First-principles data

unsupported (101̄0) slab of corundum-type α-Ga₂O₃ (space group R3̄c) containing 7 cation layers, clean slab, indexed to a 5.0 × 5.0 × 13.4 Å bulk cell; r²SCAN+rVV10 (remark: not checked against measurements); surface energy (mean of both faces) 2.02 J/m2; energy relative to the bulk β (C2/m) phase 602.6 meV per cation; energy of the crystal that it was cut from relative to the bulk β (C2/m) phase -1.3 meV per cation; magnitude of the difference between its faces' vacuum levels 0.00 eV